DFT results

Hf₄NbC₂N₃(1 1 0) slab (space group I4mm), 4.5 Å film by PBEsol → density of states N(E) averaged over approximately E_F ± 0.2 eV 0.511 states/eV per atom
V₂Pt₃Pd(0 1 0) slab (space group Cmmm), 11.4 Å film by PBEsol → density of states N(E) averaged over approximately E_F ± 0.2 eV 1.328 states/eV per atom, degree of spin polarisation around E_F 30.60 %, largest on-site spin moment 1.724 μ_B
MnCo₅(1 0 1) slab (space group P4/mmm), 4.7 Å film by LDA → density of states N(E) averaged over approximately E_F ± 0.2 eV 1.295 states/eV per atom, degree of spin polarisation around E_F -50.20 %, largest on-site spin moment 3.145 μ_B
Zr₃GaO(1 0 0) slab (space group Cmcm), 5.2 Å film by HSE06 → density of states N(E) averaged over approximately E_F ± 0.2 eV 0.693 states/eV per atom